compound  symmetry  case  theory  calculated Eg [eV]
GaAlAg2Te4  I-4, No. 82  -  PBEsol+D3(BJ)  0.79
AlBN2  C2/m, No. 12  -  rVV10  2.81
TaLa2KO6  P21/c, No. 14  -  optB88-vdW  4.08
ordered AlAs0.875Sb0.125  Pm, No. 6  +2.4% uniaxial strain along [010]  HSEsol  1.84